Computed values

V₃Mn₂ReCo₃Pt₃ [P1̄] | vdW-DF2 (remark: doubtful) | magnetic moment: 0.42 μB per atom
Fe5Ni4Ir2Ga [P1] | r²SCAN | magnetic moment: 1.56 μB per atom
CoPdNi₂ [P4/mmm], (110) facet, 7.3 Å thick | HSE (remark: doubtful: the run may have ended in a false, metastable or unconverged electronic or spin state) | magnetic moment: 1.04 μB per atom
HfVSe₃Te [Cm], freestanding sheet, 1-layer | HISS | magnetic moment: 0.28 μB per atom
Fe₈Pt [I4/mmm] | HISS | magnetic moment: 2.58 μB per atom
MnAg₈Cu₂ [C2/m] | DFT-LDA | magnetic moment: 0.37 μB per atom
RuCo₆ [R3̄] | GGA-PBEsol | magnetic moment: 1.15 μB per atom
BaSr₂CrF₈ [P1̄], (110) facet, 7.1 Å thick | GGA-PBEsol | magnetic moment: 0.33 μB per atom
EuRu₂As₂, (101)-oriented slab, thickness ≈ 8 Å, P substituted for the outermost As | HSE | magnetic moment: 1.51 μB per atom
Tb₂Co₂Al [Immm] | GGA-PBEsol (remark: doubtful: a reported test of magnetic order or of stability may not show what is said of it) | magnetic moment: 2.45 μB per atom
Fe₇Ni₃, (100)-oriented slab, ~13 Å thick ({110} of the parent cubic lattice), outermost Fe replaced by Ru | GGA-PBEsol | magnetic moment: 1.56 μB per atom
W₂C, (112̄0)-oriented slab, thickness ≈ 10 Å, V substituted for the outermost W | r²SCAN | magnetic moment: 0.26 μB per atom